First-principles data

| crystal | symmetry | theory | result |
|---|---|---|---|
| In3Sb2 | P-3m1 | r2SCAN+rVV10 | unscreened free-carrier plasma energy ħω_p 4.36 eV; minimum Drude plasma frequency over polarization directions 3.51 eV; energy of the lowest-lying plasmon 12.58 eV; localised surface plasmon Q factor (−ε1/ε2) for 633 nm light 0.25; solar-weighted absorptance of an optically thick sample 36 %; VLT (10 nm film) 13 % |
| La2MgIr4As3 | P-4m2 | r²SCAN | unscreened free-carrier plasma energy ħω_p 3.06 eV; energy of the lowest-lying plasmon 16.03 eV; solar-weighted absorptance of an optically thick sample 51 %; VLT (10 nm film) 26 %; hyperbolic spectral bandwidth Δ(ħω) 0.00 eV; absorptive part ε2 of the interband dielectric function averaged from 800 to 2500 nm 25 |
| Ag15Y2Zn2 | R-3m | r²SCAN | unscreened free-carrier plasma energy ħω_p 4.59 eV; minimum Drude plasma frequency over polarization directions 4.46 eV; energy of the lowest-lying plasmon 7.99 eV; localised surface plasmon Q factor (−ε1/ε2) for 633 nm light 1.9; solar-weighted absorptance of an optically thick sample 21 %; VLT (10 nm film) 43 % |
| PdTeSe | P21/m | r²SCAN | unscreened free-carrier plasma energy ħω_p 4.45 eV; minimum Drude plasma frequency over polarization directions 3.69 eV; energy of the lowest-lying plasmon 18.50 eV; localised surface plasmon Q factor (−ε1/ε2) for 633 nm light 0.47; solar-weighted absorptance of an optically thick sample 31 %; VLT (10 nm film) 21 % |